Calculations on an H atom (neighbours Zn at 1.70 Å (which has 3 O), Zn at 1.73 Å (3 O); nearest O at 2.63 and 2.65 Å) with the most spin in its sphere at interstitial H (charge 0; as H on metal; nearest metals Zn at 1.7 Å, Zn at 1.7 Å, Ga at 3.1 Å, Ga at 3.2 Å and Zn at 3.4 Å) in am-InGaZnO4 with r²SCAN (remark: a learned potential made the glass; the structure isn't a minimum in HSE06; this form is never the stable one in HSE06) yield a l = 0 component of the spin population in the atom's PAW augmentation sphere of 0.103 electrons.
Calculations on gaseous MeCHO (name: acetaldehyde) with ωB97M-V//ωB97X-D3(BJ) yield a ΔE for cation relaxation from the neutral equilibrium structure of -0.04 eV.
With optB88-vdW//rev-vdW-DF2, we obtain for cyclo[C(CC)CHCHC(CH2)CHCH] adsorbed on Ru(0001) (remark: the same calculation in rev-vdW-DF2 missed its lab check) a ΔE_form (ref. CH4(g) and H2(g)) of 8.21 eV.
Calculations on the BrF3⁺ + F + 2e⁻ channel in electron ionization of gaseous BrF4 with r²SCAN-D4//ωB97X-D3(BJ) (remark: not checked against measurements) yield a thermochemical threshold at 0 K of 13.32 eV.